NH<sub>3</sub>* decomposition to NH<sub>2</sub>* and H* on the (111) face of rhodium carrying 1.9 acetylacetonate groups per square nanometer (1.57 nm² cell, acac: acetylacetonate) was studied in harmonic transition-state theory on RPBE//rev-vdW-DF2 (remark: any barrier to entering the layer is left out), where its base-10 logarithm of the reaction probability per incident gas molecule at 300 °C, if not blocked by the layer equals -10.7. Within HSE06 on r2SCAN geometries, an O atom (bonded to 1 In, 1 Ga and 2 Zn; 3.55 Å from the defect) at an O vacancy (charge +2; the missing O was bonded to 1 Ga and 2 Zn; nearest metals Zn at 2.1 Å, Zn at 3.1 Å, Zn at 3.3 Å, Zn at 3.4 Å and In at 3.4 Å) in amorphous InGaZnO<sub>4</sub> with a low mass density of 5.24 g cm⁻³ (remark: such values missed their lab check; a learned potential made the glass; includes a lasting rearrangement of the glass) is found to have an oxygen-17 quadrupolar coupling C_Q of 4.59 MHz. Within RPBE//rev-vdW-DF2, surface-mediated loss of the CH<sub>3</sub>C(O)CHC(CH<sub>2</sub>)O ligand, Ir(CH<sub>3</sub>C(O)CHC(CH<sub>2</sub>)O)* → Ir* + CH<sub>3</sub>C(O)CHC(CH<sub>2</sub>)O*, on Al/Ir-terminated IrAl(110) (remark: this method puts whole depositions too far uphill) is found to have a reaction energy for separately adsorbed reactants and products of -0.06 eV. Within PBEsol + Landauer transport, the Σ51 (551)[1-10] symmetric tilt grain boundary in rock-salt TiN (remark: the same calculation in r2SCAN missed its lab check on pure metals' clean boundaries; its magnetic state is unsure) is found to have a spin-up specific resistance of 1.06 fΩ m² and a spin-down channel area-specific resistance of 1.06 fΩ m². Ag solute at a Σ17 [001](410) symmetric tilt GB in fcc Cu (substituting for Cu 1.9 Å from the boundary plane, one solute atom per 0.79 nm²) was studied in r²SCAN (remark: this method missed its lab check), where its solute segregation energy, referenced to a substitutional site in bulk Cu (negative values favour segregation) equals -0.12 eV. A N-for-F substitution in cubic calcium difluoride was studied in r2SCAN with HSE06 band edges, where its zero-phonon line for hole capture in charge state -1 equals 5.67 eV, its structural relaxation energy after a defect of charge -1 captures a hole equals 1.49 eV, its average phonon energy ⟨ħω⟩ for hole trapping at a defect of charge -1 equals 44 meV, its lower bound on the HR factor for hole capture at charge -1 equals 34.1, its classical activation energy for non-radiative capture of a hole by the defect with charge -1 equals 2.93 eV and its luminescence band width at 300 K for capture of a hole by the defect with charge -1 equals 0.73 eV. an N vacancy in a stack of amorphous HfO2 and amorphous SiO2 between TiN(001) electrodes with 1.7 more O per nm² (4.2 Å inside the electrode from interface 1 (with the amorphous HfO2), at a site bonded to 6 Ti, 8.6×10¹³ per cm²) was studied in LAK (remark: one site in one model; only its sign was checked against measurements), where its change in n-type Schottky barrier height, ΔSBH_n (positive with rising EWF) equals -0.01 eV. the aqueous equilibrium [TeO(OH)2(H2O)] + Cl⁻ + H2O + H⁺ ⇌ [TeCl(OH)3(H2O)2] was studied in PBE0-D3(BJ)/SMD//B3LYP-D4 with no outer waters and a literature proton hydration energy (remark: not checked against measurements, and ωB97M-V/SMD's mean absolute error on binding constants is 8.1 log units), where its logarithmic equilibrium constant log K at 25 °C equals 9.5. cubic zinc-blende Al<sub>0.67</sub>Sc<sub>0.33</sub>N with 4.17% of the cations substituted by Ca and 4.17% by Si (stress-free, one quasi-random Al28Sc16Si2Ca2N48 cell) was studied in r2SCAN+rVV10 (remark: not checked against measurements), where its energy relative to the wurtzite phase equals 100.2 meV per formula unit. rutile TiO2 with 1 Sn for Ti in 16 formula units (stress-free, space group Cm, the ideal rutile cell's axes a ≤ b, single domain at 0 K and fixed strain) was studied in GGA-PBEsol (remark: the same calculation in r2SCAN+rVV10 missed its lab check; a very soft mode makes the permittivity uncertain along one axis; functionals disagree over twofold along one direction; functionals disagree on whether it's polar; the cell is polar, so this may be a frozen ferroelectric's response; undoped rutile TiO2 comes out much too soft), where its static relative permittivity ε<sub>r</sub> (lowest principal value) equals 236, its middle eigenvalue of the static dielectric tensor equals 920 and its largest principal component of the total (electronic + ionic) static dielectric tensor equals 2350. Within harmonic transition-state theory on optB88-vdW//rev-vdW-DF2, the reaction ZrCl* → Zr* + Cl* on Si-terminated ZrSi2(021) (axes c < a < b) (remark: the same calculation in rev-vdW-DF2 missed its lab check on barriers) is found to have a log10(k<sub>1</sub>/s⁻¹), forward step, T = 200 °C of -2.4, a log10(k<sub>1</sub>/s⁻¹), forward step, T = 300 °C of 0.1, a log10(k<sub>1</sub>/s⁻¹), forward step, T = 400 °C of 1.9 and a log10 of the reverse rate constant in s⁻¹ at 300 °C, per site at unit coverages of 7.2. an O vacancy near the interface of SiO2 on Si3N4 (5.2 Å into the amorphous SiO2 from interface 2, at a site bonded to 2 Si) was studied in TASK (remark: one site in one model; not converged with the cell's size; the same calculation in HSE06 missed its lab check), where its effective Hubbard correlation energy U of the defect at charge +1 equals -1.51 eV.